Calculations on In2Zn2MgSe6 (No. 1) with PET-OMat-S+D3(BJ) (machine-learned potential) yield a S-wave velocity of the polycrystalline material of 1.931 km/s and a Debye temperature from elastic constants of 216.8 K. With DFT-HSE06, we obtain for Nb2VMn3 (P4/mmm) (+3% biaxial strain in the (110) plane, other dimensions held) (remark: without LO-TO splitting) a highest Γ-point phonon frequency of 335 cm-1.